Within HSE06, a Ga dangling bond back-bonded to three N atoms near the interface of SiO₂ on the polar faces of Al₀.₂₅Ga₀.₇₅N (0.5 Å into the Al0.25Ga0.75N from interface 1, the metal face, (0001), of Al0.25Ga0.75N against SiO2, Fermi level at the VBM of Al0.25Ga0.75N, against H2 molecules) (remark: one site in one model; not checked against measurements) is found to have a formation energy from the H-passivated site (charge +1) of -2.11 eV, a formation energy from the H-passivated site (charge 0) of 1.05 eV and a formation energy from the H-passivated site (charge -1) of 4.72 eV.

an interfacial Ge dangling bond (Si₂Ge back-bonds) at SiO₂ on unstrained Si₀.₂₅Ge₀.₇₅(001) (0.9 Å into the Si0.25Ge0.75 from interface 1, Fermi level at the VBM of Si0.25Ge0.75, against H2 molecules) was studied in HSE06 (remark: one site in one model; not checked against measurements), where its formation energy from the H-passivated site (charge +1) equals 1.42 eV, its formation energy from the H-passivated site (charge 0) equals 0.99 eV and its formation energy from the H-passivated site (charge -1) equals 1.20 eV.

an undercoordinated O with one Al neighbor near the interface of amorphous Al₂O₃ on monolayer WSe₂ (1.2 Å into the amorphous Al2O3 from interface 2, Fermi level at the VBM of monolayer WSe2, against H2 molecules) was studied in HSE06+D3(BJ) (remark: one site in one model; the defect moves or rebonds away from this site; not checked against measurements), where its formation energy from the H-passivated site (charge -1) equals 1.64 eV.

a Si dangling bond (backed by three O) near the interface of SiO2 on Si(001) under 1.5% biaxial compression (d = 3.3 Å into a-SiO₂ from interface 2, EF − EV(Si) = 0, H₂-molecule chemical potential) was studied in HSE06 (remark: one site in one model; not checked against measurements), where its formation energy from the H-passivated site (charge +1) equals 1.98 eV, its formation energy from the H-passivated site (charge 0) equals 1.97 eV and its formation energy from the H-passivated site (charge -1) equals 3.36 eV.

Within HSE06, a Si dangling bond (backed by three Si, a centre of the Pb family) near the interface of SiO₂ on Si₀.₇₅Ge₀.₂₅(110) pseudomorphic to Si (1.0 Å into the Si0.75Ge0.25 from interface 1, Fermi level at the VBM of Si0.75Ge0.25, against H2 molecules) (remark: one site in one model; not checked against measurements) is found to have a formation energy from the H-passivated site (charge +1) of 1.32 eV, a formation energy from the H-passivated site (charge 0) of 1.17 eV and a formation energy from the H-passivated site (charge -1) of 1.81 eV.

an O dangling bond with three Hf back bonds close to the interface of amorphous HfO₂ on monolayer MoS₂ (2.0 Å into the amorphous HfO2 from interface 1, Fermi level at the VBM of monolayer MoS2, against H2 molecules) was studied in r2SCAN+rVV10 (remark: one site in one model; not checked against measurements), where its formation energy from the H-passivated site (charge -1) equals 2.26 eV.

Within HSE06, a Si dangling bond back-bonded to three C atoms near the Al₂O₃/4H-SiC(0001) interface (0.9 Å into the 4H-SiC from interface 1, the Si face, (0001), of 4H-SiC against Al2O3, Fermi level at the VBM of 4H-SiC, against H2 molecules) (remark: one site in one model; not checked against measurements) is found to have a formation energy from the H-passivated site (charge +1) of -0.02 eV, a formation energy from the H-passivated site (charge 0) of 1.63 eV and a formation energy from the H-passivated site (charge -1) of 4.17 eV.

Within HISS, a Si dangling bond (backed by three Si, a centre of the Pb family) near the interface of SiO₂-covered Si(110) capped with HfO₂ (0.9 Å into the Si from interface 1, the upper (110) face of Si against SiO2, Fermi level at the VBM of Si, against H2 molecules) (remark: one site in one model; not checked against measurements) is found to have a formation energy from the H-passivated site (charge +1) of 0.40 eV, a formation energy from the H-passivated site (charge 0) of 0.81 eV and a formation energy from the H-passivated site (charge -1) of 2.41 eV.

Within HSE06, an As dangling bond (backed by one Al, one Ga and one In) near the interface of Al2O3 on As-terminated In0.5Ga0.5As(001) (0.8 Å into the In0.5Ga0.5As from interface 2, the lower As-terminated (001) face of In0.5Ga0.5As against Al2O3, Fermi level at the VBM of In0.5Ga0.5As, against H2 molecules) (remark: one site in one model; the defect moves or rebonds away from this site; not checked against measurements) is found to have a formation energy from the H-passivated site (charge +1) of -0.21 eV.

Within HSE06, a Si dangling bond (backed by three N) near the interface of SiO2 on Si3N4 (model 2) (5.4 Å into the amorphous Si3N4 from interface 1, Fermi level at the VBM of amorphous Si3N4, against H2 molecules) (remark: one site in one model; not checked against measurements) is found to have a formation energy from the H-passivated site (charge +1) of -0.41 eV and a formation energy from the H-passivated site (charge 0) of 1.40 eV.

a near-interface Ga dangling bond with three N back-bonds at HfO₂/GaN(0001) (HfO₂/Ga-polar GaN(0001) interface 1, 0.7 Å away on the GaN side, EF = EV(GaN), relative to H₂ molecules) was studied in HSE06 (remark: one site in one model; not checked against measurements), where its formation energy from the H-passivated site (charge +1) equals -1.66 eV, its formation energy from the H-passivated site (charge 0) equals 1.22 eV and its formation energy from the H-passivated site (charge -1) equals 4.51 eV.

Within HSE06, a C dangling bond (backed by three Si) near the interface of SiO2 on the polar faces of 4H-SiC (model 3) (1.0 Å into the 4H-SiC from interface 2, the C face, (000-1), of 4H-SiC against SiO2, Fermi level at the VBM of 4H-SiC, against H2 molecules) (remark: one site in one model; not checked against measurements) is found to have a formation energy from the H-passivated site (charge +1) of 2.37 eV, a formation energy from the H-passivated site (charge 0) of 2.24 eV and a formation energy from the H-passivated site (charge -1) of 4.13 eV.

an unsaturated bond on a Ge atom bonded to three other Ge atoms, close to the interface of HfO₂ on Ge(001) (0.4 Å into the Ge from interface 1, the upper (001) face of Ge against HfO2, Fermi level at the VBM of Ge, against H2 molecules) was studied in HISS (remark: one site in one model; not checked against measurements), where its formation energy from the H-passivated site (charge 0) equals 0.63 eV and its formation energy from the H-passivated site (charge -1) equals 0.98 eV.

an N dangling bond (backed by two Si) near the interface of Si3N4 on Si(001) (0.1 Å into the amorphous Si3N4 from interface 2, Fermi level at the VBM of Si, against H2 molecules) was studied in HISS (remark: one site in one model; not checked against measurements), where its formation energy from the H-passivated site (charge +1) equals 3.38 eV, its formation energy from the H-passivated site (charge 0) equals 2.75 eV and its formation energy from the H-passivated site (charge -1) equals 2.86 eV.

Within r²SCAN, a threefold-coordinated N with a dangling bond (bonded to three Ga) near Si3N4/GaN interfaces on polar GaN faces (1.0 Å into the GaN from interface 2, the N face, (000-1), of GaN against Si3N4, Fermi level at the VBM of GaN, against H2 molecules) (remark: one site in one model; a nearby site is lower; a lower state of another sort isn't counted; not checked against measurements) is found to have a formation energy from the H-passivated site (charge 0) of 1.80 eV.

Within HSE06, a dangling bond on an N atom bonded to two Ga and one Al, near Si₃N₄/polar-Al₀.₂₅Ga₀.₇₅N interfaces (Si₃N₄/N-polar Al₀.₂₅Ga₀.₇₅N(000-1) interface 2, 1.0 Å away on the Al₀.₂₅Ga₀.₇₅N side, EF = EV(Al₀.₂₅Ga₀.₇₅N), relative to H₂ molecules) (remark: one site in one model; the defect moves or rebonds away from this site; not checked against measurements) is found to have a formation energy from the H-passivated site (charge +1) of -0.15 eV and a formation energy from the H-passivated site (charge -1) of 3.04 eV.

an O DB with two Al back bonds near the amorphous Al₂O₃/monolayer MoS₂ interface (1.7 Å into the amorphous Al2O3 from interface 1, Fermi level at the VBM of monolayer MoS2, against H2 molecules) was studied in HSE06+D3(BJ) (remark: one site in one model; not checked against measurements), where its formation energy from the H-passivated site (charge 0) equals 3.30 eV and its formation energy from the H-passivated site (charge -1) equals 3.44 eV.

Within HSE06, an N dangling bond (backed by two Si) near the interface of Si4O5N2 on Si(001) (3.7 Å into the amorphous Si4O5N2 from interface 2, Fermi level at the VBM of Si, against H2 molecules) (remark: one site in one model; not checked against measurements) is found to have a formation energy from the H-passivated site (charge 0) of 2.88 eV and a formation energy from the H-passivated site (charge -1) of 2.84 eV.

Within r²SCAN, an Ga3≡As• dangling bond near the HfO₂/GaAs(110) interface (0.9 Å into the GaAs from interface 1, the upper (110) face of GaAs against HfO2, Fermi level at the VBM of GaAs, against H2 molecules) (remark: one site in one model; not checked against measurements) is found to have a formation energy from the H-passivated site (charge -1) of -0.09 eV.

Within r²SCAN, an O dangling bond (backed by one Si) near the interface of SiO2 on Si0.5Ge0.5(001) strained to Si (5.5 Å into the amorphous SiO2 from interface 1, Fermi level at the VBM of Si0.5Ge0.5, against H2 molecules) (remark: one site in one model; not checked against measurements) is found to have a formation energy from the H-passivated site (charge -1) of 2.14 eV.

Within HSE06+D3(BJ), an O dangling bond with three Hf back bonds close to the interface of amorphous HfO₂ on monolayer WS₂ (1.5 Å into the amorphous HfO2 from interface 2, Fermi level at the VBM of monolayer WS2, against H2 molecules) (remark: one site in one model; not checked against measurements) is found to have a formation energy from the H-passivated site (charge 0) of 2.73 eV and a formation energy from the H-passivated site (charge -1) of 2.66 eV.

a germanium dangling bond backed by three germanium atoms near the interface between nitrided GeO₂ and (001) germanium (0.9 Å into the Ge from interface 2, Fermi level at the VBM of Ge, against H₂ molecules) was studied in r²SCAN (remark: one site in one model; not checked against measurements), where its formation energy from the H-passivated site (charge 0) equals 0.58 eV and its formation energy from the H-passivated site (charge -1) equals 0.44 eV.

Within HISS, DB_In (back bonds to 2 P + 1 O) near the Al₂O₃/InP interface on the In-terminated (001) face of InP (0.4 Å into the InP from interface 1, the upper cation-terminated (001) face of InP against Al2O3, Fermi level at the VBM of InP, against H2 molecules) (remark: one site in one model; includes a wider rearrangement of the stack; not checked against measurements) is found to have a formation energy from the H-passivated site (charge +1) of -0.90 eV.

Within HISS, unsaturated Si bond on an Si atom bonded to one Ge, one O and one Si near the interface of HfO₂/SiO₂ on Si₀.₅Ge₀.₅(001) with the in-plane lattice constant of Si (0.6 Å into the Si0.5Ge0.5 from interface 1, the upper (001) face of Si0.5Ge0.5 against SiO2, Fermi level at the VBM of Si0.5Ge0.5, against H2 molecules) (remark: one site in one model; not checked against measurements) is found to have a formation energy from the H-passivated site (charge +1) of 1.29 eV, a formation energy from the H-passivated site (charge 0) of 1.34 eV and a formation energy from the H-passivated site (charge -1) of 2.47 eV.